DFT results

| compound | space group | case | functional | result |
|---|---|---|---|---|
| Cr3Ge | Pm-3n | -3% uniaxial strain along [110], other dimensions held | DFT-PBEsol | mean nearest-neighbor separation 2.297 angstrom; smallest first-neighbour distance of germanium 2.470 angstrom; longest center-to-vertex distance in the Ge coordination polyhedron 2.523 angstrom |
| rhombohedral ZnGeAs2 | R3m, No. 160 | under +5.4% shear between [1-100] and [0001] | DFT-r2SCAN | mean nearest-neighbor separation 2.418 angstrom; smallest first-neighbour distance of zinc 2.382 angstrom; longest center-to-vertex distance in the Zn coordination polyhedron 2.542 angstrom |